Simulation summary

According to rev-vdW-DF2, H(ads) on Mo(110) predosed with Si to 14.3 atoms per nm² (simulation cell of 1.75 nm² in the surface plane) (remark: this method missed its lab check on clean surfaces; the surface itself rearranges; the clean surface's cell may differ in width) has a change in adsorbate binding energy from the clean surface (positive = weakened, negative = strengthened) of 0.27 eV.
At the DD-PBE0 level, one F atom replacing one O atom in amorphous Ga-Zn oxide (Ga:Zn atomic ratio 1:2) (O site with Ga–O = 1.82 Å and Zn–O = 1.92, 1.99 Å before defect formation, EF = E_CBM, chemical potentials from ½F2 and ½O2) (remark: a learned potential made the glass; not checked against measurements; one site in one model; includes a lasting rearrangement of the glass) shows a formation energy in charge state -1 of 0.25 eV.
According to ωB97M(2)//PBE0-D3(BJ), the gas-phase reaction AlH2(NH2) → AlH + NH3 (remark: not checked against measurements) has a reaction enthalpy change, ΔH_rxn (298 K) of 211.6 kJ mol⁻¹.
At the detailed balance with unit sticking on RPBE//rev-vdW-DF2 level, C2H2 on the Hf/N-terminated (100) surface of HfN (remark: the same calculation in rev-vdW-DF2 missed its lab check on binding energies; the program warned about an electronic state) shows a log10 k_des (s⁻¹) at 200 °C of 1.3, a log10 k_des (s⁻¹) at 300 °C of 3.9 and a log10 k_des (s⁻¹) at 400 °C of 5.7.